Simulation summary

amorphous In-Ga-Zn oxide (In:Ga:Zn = 1:2:1), O atom (bonded to 3 In and 1 Ga; 3.07 Å from the defect) at interstitial H (charge -1; as H on metal; nearest metals In at 1.8 Å, Ga at 2.2 Å, Ga at 2.7 Å, Zn at 3.1 Å and In at 3.1 Å); r2SCAN (remark: not checked against measurements; a learned potential made the glass; usually not the lowest form at this charge; without the cell's charged background, about 0.2 eV higher per unit of positive charge; with the core hole its sign may differ); O 1s BE shift (initial state only) vs. mean O BE of the defect-free film: 0.33 eV; initial-state contribution to the O 1s binding energy shift, referenced to the same atom with no defect present: -0.14 eV